DFT results

When the gas-phase dissociation CoH2Cl → CoHCl + H is calculated with ωB97M-V//ωB97X-D3(BJ) (remark: not checked against measurements; a ground state's spin is unsure; a species has a lower, rearranged form), the bond strength (BDE, 0 K) is 0.69 eV.
We ran CCSD(T)//ωB97X-D3(BJ) on the gas-phase dissociation GaH3(AsH3) → GaH2(AsH3) + H (remark: not checked against measurements) and found that its bond strength (BDE, 0 K) is 3.46 eV.
We ran r2SCAN-D4//ωB97X-D3(BJ) on the unimolecular decomposition of CF$_{3}$CH=CHCF$_{3}$ to CF$_{3}$CHCHCF$_{2}$ + F in the gas phase (parent molecule: (E)-1,1,1,4,4,4-hexafluoro-2-butene) (remark: not checked against measurements) and found that its bond strength (BDE, 0 K) is 4.54 eV.
We ran CCSD(T)//ωB97X-D3(BJ) on the gas-phase dissociation BCl(OEt) → BCl + OEt (remark: not checked against measurements; a structure keeps a stray imaginary mode) and found that its bond strength (BDE, 0 K) is 4.03 eV.
We ran r2SCAN-D4//ωB97X-D3(BJ) on the gas-phase dissociation IrH(CO)2 → IrH(CO) + CO (remark: not checked against measurements) and found that its bond strength (BDE, 0 K) is 2.37 eV.
We ran r2SCAN-D4//ωB97X-D3(BJ) on the gas-phase dissociation TiCpMe3 → TiCpMe2 + CH3 (remark: not checked against measurements) and found that its bond strength (BDE, 0 K) is 2.38 eV.
When the gas-phase dissociation BiMe → Bi + CH3 is calculated with PBE0-D3(BJ)//ωB97X-D3(BJ) (remark: not checked against measurements), the bond strength (BDE, 0 K) is 1.81 eV.
When the gas-phase dissociation RhCp(OH2) → Rh(OH2) + Cp is calculated with PBE0-D3(BJ)//ωB97X-D3(BJ) (remark: not checked against measurements; a ground state's spin is unsure), the bond strength (BDE, 0 K) is 3.41 eV.
When the gas-phase dissociation SnMe2(NMe2) → SnMe(NMe2) + CH3 is calculated with B2GP-PLYP-D3(BJ)//ωB97X-D3(BJ) (remark: not checked against measurements), the bond strength (BDE, 0 K) is 1.11 eV.
We ran r2SCAN-D4//ωB97X-D3(BJ) on the gas-phase dissociation C3F8 → n-C3F7 + F (parent molecule: octafluoropropane) (remark: not checked against measurements) and found that its bond strength (BDE, 0 K) is 5.15 eV.
When the unimolecular decomposition of IrO$_{2}$F$_{2}$(g) to IrO$_{2}$F(g) and F(g) is calculated with ωB97M-V//ωB97X-D3(BJ) (remark: not checked against measurements), the bond strength (BDE, 0 K) is 2.12 eV.
When the unimolecular decomposition of ScCl$_{3}$(g) to ScCl$_{2}$(g) and Cl(g) is calculated with PBE0-D3(BJ)//ωB97X-D3(BJ) (remark: not checked against measurements), the bond strength (BDE, 0 K) is 5.20 eV.
We ran PBE0-D3(BJ)//ωB97X-D3(BJ) on the gas-phase dissociation GeCl3(StBu) → GeCl3 + StBu (remark: not checked against measurements) and found that its bond strength (BDE, 0 K) is 3.03 eV.
We ran CCSD(T)//ωB97X-D3(BJ) on the gas-phase dissociation MoO2(OMe)2 → MoO(OMe)2 + O (remark: not checked against measurements; some of this molecule's thresholds have a large triples correction; a ground state's spin is unsure) and found that its bond strength (BDE, 0 K) is 6.60 eV.
When the gas-phase dissociation SiF2I → SiF2 + I is calculated with B2GP-PLYP-D3(BJ)//ωB97X-D3(BJ) (remark: not checked against measurements), the bond strength (BDE, 0 K) is 1.20 eV.
When the gas-phase dissociation SiMe2(CF3) → SiMe2 + CF3 is calculated with CCSD(T)//ωB97X-D3(BJ) (remark: not checked against measurements), the bond strength (BDE, 0 K) is 2.69 eV.